At the PET-OMat-S (machine-learned potential) level, hexagonal SnPt2 (space group P6_3/mmc) shows a V/N of 17.5 Å³ per atom.